Within r2SCAN+rVV10, the reaction O-H* + Si(OH)(OtBu)3 → O-Si(OtBu)3* + H2O (Si(OH)(OtBu)3 = tris(tert-butoxy)(hydroxy)silane) on amorphous SiO2 film surface with an areal OH density of 4.1/nm² (1.45 nm² surface unit cell) (remark: one patch of a glass that a learned potential made; the slab has a lower form) is found to have a d_TS(H–O) of the bond formed in the reaction of 1.07 Å, a d_TS(Si–O) of the bond formed in the reaction of 2.09 Å, an O–H separation at the saddle point for the bond that breaks of 1.39 Å, a Si–O separation at the saddle point for the bond that breaks of 1.80 Å and a lower bound on the imaginary frequency of the transition state of 405 cm⁻¹.